First-principles data

Q: What does r2SCAN give for La2RuZn6 (space group C2/m)?
A: The mean atoms-in-molecules (AIM) charge on La is 1.35 e, the mean atoms-in-molecules (AIM) charge on Ru is -0.92 e and the mean atoms-in-molecules (AIM) charge on Zn is -0.29 e.

Q: What does r2SCAN+rVV10 give for BiCrSe2 (space group R-3m)?
A: The unscreened free-carrier plasma energy ħω_p is 4.47 eV, the lowest bare plasma energy over all polarisations is 0.93 eV, the lowest plasmon excitation energy is 18.48 eV, the absorptance averaged over the solar spectrum in the opaque limit is 50 %, the T_lum (film thickness 10 nm) is 29 % and the bandwidth of hyperbolic dispersion is 0.79 eV.

Q: What does r2SCAN+rVV10 give for Ca2YTe3 (space group Immm)?
A: The Im ε_inter at ħω = 0.5 eV is 0.74, the Im ε_inter at ħω = 0.75 eV is 0.34, the Im ε_inter at ħω = 1 eV is 3.0, the Im ε_inter at ħω = 1.25 eV is 1.2, the Im ε_inter at ħω = 1.5 eV is 0.77 and the Im ε_inter at ħω = 2 eV is 0.69.

Q: What does r2SCAN give for rutile PtO2 (space group P42/mnm)?
A: The oxygen electric field gradient (Vzz) is -20.9 ×10²¹ V/m², the ηQ(O) is 0.08, the modulus of the oxygen nuclear quadrupole coupling e²Qq/h is 12.9 MHz and the position of the highest-frequency peak in the oxygen NQR spectrum is 3.88 MHz.

Q: What does r2SCAN+rVV10 give for K2USn2S6 (space group C2/m)?
A: The average Bader volume of K is 21.8 Å^3, the average Bader volume of U is 17.8 Å^3, the average Bader volume of Sn is 22.0 Å^3 and the average Bader volume of S is 32.5 Å^3.

Task: estimate the r2SCAN result for HfNbMnCo (space group F-43m).
Answer: DOS at the Fermi level (SOC included) 0.45 per eV per atom and cohesive energy per atom with spin-orbit coupling (SOC) 5.17 eV/atom

Q: What does r2SCAN give for AgB2S4O16 (space group P-1)?
A: The saturation magnetisation μ_0M_s is 0.039 T.

Q: What does r2SCAN give for Ti4Ni4Ge7 (space group I4/mmm)?
A: The shear elastic modulus is 86.5 GPa, the Young's modulus is 220 GPa, the transverse contraction ratio is 0.27, the D_calc is 7.41 g/cm3, the bulk modulus under hydrostatic loading is 160 GPa and the universal anisotropy is 0.07.

Q: What does r2SCAN give for La2(HPO3)3·2H2O (space group P-1)?
A: The occupation n_3p per P atom is 1.4, the barycentre of the filled part of the P 3p band referenced to the valence band edge Ev is -4.79 eV, the occupation n_2p per O atom is 4.9 and the barycentre of the filled part of the O 2p band referenced to the valence band edge Ev is -2.34 eV.

Task: estimate the r2SCAN result for In8SnBi2 (space group Immm).
Answer: In 5s projected DOS at the Fermi level (states/eV per In atom) 0.12, In 5p projected DOS at the Fermi level (states/eV per In atom) 0.25, Sn 5s projected DOS at the Fermi level (states/eV per Sn atom) 0.057, Sn 5p projected DOS at the Fermi level (states/eV per Sn atom) 0.41, Bi 6s projected DOS at the Fermi level (states/eV per Bi atom) 0.038 and Bi 6p projected DOS at the Fermi level (states/eV per Bi atom) 0.35

Task: estimate the r2SCAN result for TiCo4Zn3 (space group I4/mmm).
Answer: mean atoms-in-molecules (AIM) charge on Ti 1.35 e, mean atoms-in-molecules (AIM) charge on Co -0.37 e and mean atoms-in-molecules (AIM) charge on Zn 0.04 e

Task: estimate the r2SCAN result for Na3SmTm2O6 (space group C2/m).
Answer: distance between the nearest thulium and oxygen atoms 2.25 angstrom, distance between the nearest samarium and oxygen atoms 2.34 angstrom and distance between the nearest sodium and oxygen atoms 2.44 angstrom

Q: What does r2SCAN+rVV10 give for TlGa4I5 (space group Immm)?
A: The occupation n_5p per I atom is 5.1 and the barycentre of the filled part of the I 5p band referenced to the valence band edge Ev is -2.65 eV.

Task: estimate the r2SCAN result for Ba4YPu3O12 (space group Im-3m).
Answer: formation energy from the elements -3.32 eV/atom

Q: What does r2SCAN give for Nb6NiRu (space group I4/mmm)?
A: The mean atomic volume is 16.6 Å³/atom.

Task: estimate the r2SCAN result for LaPt2Ga (space group Pnma).
Answer: unscreened free-carrier plasma energy ħω_p 3.00 eV, lowest bare plasma energy over all polarisations 2.46 eV, lowest plasmon excitation energy 12.89 eV, absorptance averaged over the solar spectrum in the opaque limit 45 %, T_lum (film thickness 10 nm) 20 % and bandwidth of hyperbolic dispersion 0.00 eV